First-principles data

regular Si-Si bond decorated with 2 H near the Si(001)/Si4O5N2 interface, within non-crystalline Si4O5N2, 0.1 Å from interface no. 2 | HISS (remark: one site in one model; shallow levels aren't counted) | stable charge across the gap of Si: 0.00 e